Simulation summary

[optB88-vdW] Mn6GeGa [Amm2] (remark: doubtful: it includes the strain energy of another functional's geometry): enthalpy of formation = -0.01 eV atom⁻¹
[rVV10] V2Pt3Se5Te5 [Cm], sheet, 1 layer: enthalpy of formation = -0.24 eV atom⁻¹
[LDA] orthorhombic AlGaNAs [P222_1] (remark: doubtful: it includes the strain energy of another functional's geometry): enthalpy of formation = -0.50 eV atom⁻¹
[PET-OMat-S (machine-learned potential)] tetragonal Fe-Ni-W compound FeNi2W [P4/mmm]: enthalpy of formation = 0.00 eV atom⁻¹
[MACE-MPA-0 (machine-learned potential)] tetragonal Fe-Co-Pt-Ni compound FeCoPt4Ni2 [I4/mmm]: enthalpy of formation = -0.15 eV atom⁻¹
[r²SCAN+rVV10] orthorhombic scandium aluminum oxide Sc3AlO6 [Cmc2_1]: enthalpy of formation = -3.72 eV atom⁻¹
[r²SCAN+rVV10] monoclinic Zr-Fe-Cu compound Zr2Fe2Cu [C2/c]: enthalpy of formation = 0.13 eV atom⁻¹
[SG4] orthorhombic NbAgSeS2 [Cmc2_1] (remark: doubtful: it includes the strain energy of another functional's geometry): enthalpy of formation = -0.66 eV atom⁻¹
[SCAN+rVV10] MnPtSe4 [P2/m]: enthalpy of formation = -0.55 eV atom⁻¹
[rev-vdW-DF2] hexagonal ordered GaTe0.25Se0.75 [P6_3mc]: enthalpy of formation = -0.48 eV atom⁻¹
[PBEsol] BaScCuSe3 [P21/m]: enthalpy of formation = -1.50 eV atom⁻¹
[MACE-MPA-0 (machine-learned potential)] LaScO3 [P-6m2]: enthalpy of formation = -3.41 eV atom⁻¹
[PET-OMat-S (machine-learned potential)] hexagonal niobium selenide Nb3Se4 [P6_3/m]: enthalpy of formation = -0.87 eV atom⁻¹
[LDA] Mg3N2 [R-3c] (remark: doubtful: it includes the strain energy of another functional's geometry): enthalpy of formation = -1.14 eV atom⁻¹; vs experiment: Mg3N2 (cubic, Ia-3): formation enthalpy -461 kJ/mol
[SCAN] InGaAl2S6 [R3] (remark: doubtful: it includes the strain energy of another functional's geometry): enthalpy of formation = -0.96 eV atom⁻¹
[r2SCAN] monoclinic Sr2Ba4N3H3 [C2/m]: enthalpy of formation = -0.69 eV atom⁻¹